AlScN2 (C2/m, monoclinic) by r2SCAN => heat of formation -1.67 eV/atom
CrZrNbN3 (I4mm, tetragonal), -0.5% isotropic strain within the (001) plane by PBE => relative change in the (001) interplanar spacing 0.367 %
FeRuBi2O6 (R3, rhombohedral), +2% (0001) biaxial strain, out-of-plane dimension fixed by PBEsol => spin polarization around the Fermi energy 22.20 %, max. atomic spin moment m_s 3.640 Bohr magnetons, energy relative to the unstrained structure 10.95 meV per atom, direction-averaged in-plane stress σ_ip (positive for tension) 7.311 GPa
AgTi2 (I4/mmm, tetragonal), +3% axial strain in the [110] direction by PET-OMat-S (machine-learned potential) (remark: without LO-TO splitting) => highest Γ-point phonon frequency 284 cm-1
CsRbGe2Br6 (Pm), on the lattice of CsRbGe2I6 by PBEsol => average nearest-neighbor distance 2.716 angstrom, d_avg (Br site to first-shell neighbours) 2.904 angstrom
GaLiAsCl (I2_12_12_1, orthorhombic), +1% isotropic strain within the (010) plane by PBE => relative change in the (010) interplanar spacing -0.815 %
InGaN2 (R-3m), at 16 GPa by MACE-MPA-0 (machine-learned potential) => average volume per atom 10.5 Å³/atom
Zn3Cd2S4Se (R3m, rhombohedral) by PBE => effective mass of electrons 0.12 m_0